Ti2V3P5 (space group R-3m) by r2SCAN+rVV10 -> total magnetic moment per atom 0.00 μB/atom
orthorhombic LuAl3O6 (space group Pca21, #29) by r2SCAN -> total magnetic moment per atom 0.00 μB/atom